Compound  Symmetry  System  Functional  Remark  Result
wurtzite GaN  P63mc  Cd on Ga's site next to S on N's site, charge 0, Cs symmetry, local vibrational mode: the 2nd highest of 3, in a phonon gap  RPBE at r2SCAN's lattice  its lab check passed, but had no case like this  vibrational frequency in the harmonic approximation 416 cm-1
α-Al2O3  R-3c, No. 167  substitutional Cu on the Al site, μ_tot(q = +1) = 1 μB, μ_tot(q = 0) = 2 μB  HISS + one-dimensional multiphonon theory with HSE06 coupling  the carrier changes its orbital on the way; from an extrapolated curve; other routes probably dominate; such values missed their lab check badly, and real capture can be far faster  direct nonradiative multiphonon hole capture cross section at T = 300 K, initial charge state 0 1.3e-19 cm²
4H-SiC  -  substitutional Ag on the Si site, 4H polytype, charge +1, spin 1, on the hexagonal site of Si, about C1 symmetry, nucleus: Si with 4 C at 1.86 to 1.89 Å, 1.86 Å from the atom with the most spin  r2SCAN on HSE06 geometries  -  spin density integrated over the atom's Voronoi cell 0.005 electrons
vitreous Si4O5N2  -  reaction Si-N + HCl → Si-Cl + H-N of one molecule with one Si-N bond, attack on Si bonded to 2 O and 2 N, at one 1.75 Å bond chosen for a low-energy TS, the leaving N linking 3 Si with angles of 115° and 129° to that bond  PBE0-D3(BJ) on r2SCAN+rVV10 geometries  a learned potential made the glass  calculated Γ-point band gap of the cell before the molecule is introduced 6.73 eV; calculated reactant-state energy gap of the cell at the Gamma point (molecule alongside) 6.75 eV
gaseous CoCp(C2Me2)  -  name: (2-butyne)(cyclopentadienyl)cobalt  G0W0@ωB97X-D3(BJ)//ωB97X-D3(BJ)  not checked against measurements; a ground state's spin is unsure  BE of occupied level 1 (levels counted from the highest, degeneracies grouped) 7.3 eV; BE of occupied level 2 (levels counted from the highest, degeneracies grouped) 7.7 eV; BE of occupied level 3 (levels counted from the highest, degeneracies grouped) 7.7 eV; BE of occupied level 4 (levels counted from the highest, degeneracies grouped) 7.9 eV; BE of occupied level 5 (levels counted from the highest, degeneracies grouped) 8.4 eV; BE of occupied level 6 (levels counted from the highest, degeneracies grouped) 8.6 eV
reaction ScCp2Cl* → ScCp2* + Cl* on Al/Sc-terminated Al3Sc(111) precovered with 2.5 (Cp) per nm²  -  2.03 nm² of surface per periodic cell  harmonic transition-state theory on rev-vdW-DF2  this method missed its lab check on clean surfaces' barriers; the surface itself rearranges; any barrier to entering the layer is left out; may be too fast, as any rise to the separated fragments isn't counted  log10 of the reactive sticking probability at 300 °C, assuming no blocking by the layer -4.3
the reaction CH3OH* → CH2OH* + H* on Mo(110) precovered with 5.3 Cl per nm²  -  1.12 nm² cell  r2SCAN+rVV10//rev-vdW-DF2  the same calculation in rev-vdW-DF2 missed its lab check on clean surfaces' barriers; the barrier may be too high, as the path starts above the reactants' lowest state; any barrier to entering the layer is left out  transition-state level on the energy profile, with the gas-phase reactant as zero 0.23 eV
amorphous Si40C44H60 (SiC:H, [H] = 42 at.%)  -  reaction Si-H + HBr → Si-Br + H2 of one molecule with one Si-H bond, one 1.49 Å bond chosen for a low-energy final state, first coordination shell 1 H + 3 C around the attacked Si and 1 Si around the leaving H  r2SCAN+rVV10  not checked against measurements; the glass is a bond-switching model  pre-reactive complex energy relative to the separated reactants (free molecule and empty glass) 0.25 eV
Ti impurity at the coincidence-matched Ir(111)/Ta(110) (bcc) heterointerface  -  Γ = 1/0.77 atoms/nm², 6:5 interface supercell, twisted by 19.5°, Ta lattice strained 0.8% and -1.3%  RPBE  the same calculation in r2SCAN missed its lab check; an idealized interface, with no sites tried inside the Ta; the conductor would break within itself first  Rice-Wang strengthening energy per solute atom (positive = strengthening, negative = embrittling), solute remaining on the Ta surface 3.01 eV
β-Ga2O3, clean (010) surface  -  ordered monolayer of the alcohol C10H5F17O (R-OH → RO* + H*, R = 1H,1H,2H,2H-perfluorodecyl, H* on a surface anion), surface density 1.46 molecules per nm², 1 in each cell  r2SCAN+rVV10 on rev-vdW-DF2 geometries  this kind of calculation missed its lab check; such changes were mostly too negative; includes a rearrangement of the surface  surface-dipole contribution to the work function change on coating (vacuum-level step, no band bending) 0.11 eV
zinc-blende GaP  F-43m  Cd on Ga's site next to O on P's site, charge -1, spin 1/2, about C3v symmetry, nucleus: O with 3 Ga at 2.05 Å and 1 Cd at 2.43 Å, part of the defect, 2.05 Å from the atom with the most spin  HSE  this charge is never the stable one; probably depends on the cell's size  ¹⁷O A-tensor eigenvalue of smallest magnitude -412 MHz; ¹⁷O A-tensor eigenvalue of intermediate magnitude -412 MHz; principal component of A(¹⁷O) with the largest absolute value -417 MHz; core contribution to the ¹⁷O Fermi contact term -13.7 MHz
hydroxylated (101) face of α-cristobalite SiO2 with 4.9 OH nm⁻² present as single silanols  -  band of the antisymmetric Si-O stretch of O bonded to two Si (one mode per cell) at the reacting site before the step O-SiH3* + H2O → O-SiH2(OH)* + H2 (earlier: SiH3(NiPr2) binds at O-H and loses NiPr2 as HNiPr2), cell covering 1.6 square nanometres  GGA-PBEsol  such values missed their lab check in r2SCAN+rVV10  vibrational frequency in the harmonic approximation 1142 cm-1
InGaZnO4 quenched into the amorphous state at 3 K ps⁻¹  -  O atom (neighbours Ga at 1.80 Å (which has 4 O), Zn at 1.94 Å (4 O), Zn at 1.99 Å (5 O); 3.3 Å from the defect) at an O vacancy (charge 0; the missing O was bonded to 2 In, 1 Ga and 1 Zn; nearest metals Ga at 1.5 Å, Zn at 1.8 Å, In at 2.0 Å, In at 2.5 Å and Zn at 3.3 Å)  r2SCAN with a full core hole  such values missed their lab check; a learned potential made the glass  O K-edge absorption onset shift relative to the same atom without the defect -0.11 eV; ΔE_centroid (O K-edge XAS, relative to the same atom without the defect) 0.23 eV
structurally rearranged fluorine-bearing amorphous HfO2 that has adsorbed 6.7 HF molecules per square nanometer  -  removal of one surface atom as H2O(g), simulation cell with a 1.20 nm² cross-section parallel to the surface  RPBE//r2SCAN+rVV10  not checked against measurements; a rebuilt layer, which a real surface needn't reach; an upper bound; one patch of a glass that a learned potential made  removal energy at the easiest site found, with any ligands taken from the surface 0.44 eV
short-circuited Ru(0001)/Hf0.5Zr0.5O2(111)/Ru(0001) capacitor with a polar Pca2_1 film  -  6 cation planes thick, ordered alloy, hcp Ru strained to fit the film, abrupt single-domain model, polarization counted from cubic fluorite, with Mo in place of all the outermost cations and 1 O added for each outermost cation at its top interface, polarized away from the top interface  RPBE on r2SCAN+rVV10 geometries  the same calculation in HSE06 missed its lab check  electron barrier height for polarization directed away from the interface 2.27 eV; EC − EF at the interface that the polarisation points towards 1.89 eV; hole Schottky barrier height with polarization pointing away from the interface 1.88 eV; EF − EV at the interface that the polarisation points towards 2.26 eV
Au  Fm-3m, No. 225  Si_Au at the (111) CTB, bulk site taken as the zero of energy  PBEsol on rescaled r2SCAN geometries (VASP)  not checked against measurements  relative energy of the site with local hexagonal stacking at a distance of 0.0 Å from the middle of the fault -0.038 eV; site energy at 2.4 Å from the fault center (cubic stacking) -0.032 eV
IrAl  Pm-3m, No. 221  suspended (110)-oriented film, 5.08 nm in thickness,, 24-layer slab  PBEsol on rescaled r2SCAN geometries  not checked against measurements  energy per atom relative to the bulk crystal at 0 K 0.066 eV atom⁻¹; surface excess energy based on nominal area at 0 K 2.02 J/m²
W-for-Ru substitution in amorphous Ru50Ti50  -  averaged over sites  PBEsol on r2SCAN geometries  not checked against measurements; a learned potential made the glass; sites were chosen for an easy hop of the host's atom  defect-pair binding energy with a neighbouring V_Ru (positive: attractive, negative: repulsive) -0.13 eV; vacancy exchange barrier with a neighboring Ru vacancy 0.62 eV
polar orthorhombic (Pca21) Hf0.5Zr0.5O2 with Eu on 6.25% of the cation sites and compensating vacancies on 1.56% of the O sites  -  zero stress, single Hf15Zr15Eu2O63 SQS cell, homogeneous polarization switching with polar and spacer layers interchanged  r²SCAN  the same calculation in r2SCAN+rVV10 missed its lab check; real films switch at far lower fields  forward intrinsic coercive field (maximum-slope estimate from the switching path) 10.6 MV/cm; intrinsic switching field from the maximum slope of the energy path, backward 7.4 MV/cm
interstitial O in amorphous In-Ga-O with an In/Ga atomic ratio of 3/1  -  -  r²SCAN  a learned potential made the glass; not checked against measurements; it may sooner change its charge at most sites; a lower hop is often missed  standard deviation over sites of the lowest single-hop barrier (charge 0, the O-O bond passes to another pair of O) 0.15 eV
NH2/NH-terminated β-Si3N4(10-10) with 4.5 NH2 nm⁻² and 4.5 NH nm⁻²  -  surface N atom (bonded to 2 Si, and to O of the adsorbate; 2.5 Å below the adsorbate-free surface's top heavy atom) beside adsorbed atomic O, coverage 0.76 × 10¹⁴ cm⁻²  r2SCAN on r2SCAN+rVV10 geometries  at best metastable, as a reacted form is lower; a bond of the surface opens  Bader atomic charge q(N) in the electronic ground state -1.38 e; net Bader charge of the core-ionized nitrogen atom, core-hole charge included -1.09 e
one H atom on a free-standing h-BN sheet, one layer thick, with a 21.8° tilt boundary of pentagonal and heptagonal rings containing B–B bonds  -  permeation TS, relaxed defect asymmetric about the sheet plane, one side designated upper  rev-vdW-DF2 on r2SCAN+rVV10 geometries  -  net spin moment 1 μ_B
gaseous SiF2(SMe)  -  name: difluoro(methanethiolato)silicon  G0W0@ωB97X-D3(BJ)//ωB97X-D3(BJ)  not checked against measurements  BE of occupied level 13 (levels counted from the highest, degeneracies grouped) 16.4 eV; BE of occupied level 14 (levels counted from the highest, degeneracies grouped) 16.8 eV; BE of occupied level 15 (levels counted from the highest, degeneracies grouped) 16.8 eV; BE of occupied level 16 (levels counted from the highest, degeneracies grouped) 17.6 eV; BE of occupied level 17 (levels counted from the highest, degeneracies grouped) 19.1 eV; BE of occupied level 18 (levels counted from the highest, degeneracies grouped) 21.4 eV
Rh atom dissolved interstitially in amorphous Ge2As3Se5  -  charge state q = +1, lowest-energy site per supercell, averaged over supercells  r²SCAN  a learned potential made the glass; the guest binds to a flaw of the glass in some cells  Bader effective charge of Rh, positive for electron loss -0.04 e; net magnetic moment (spin) 0.0 μ_B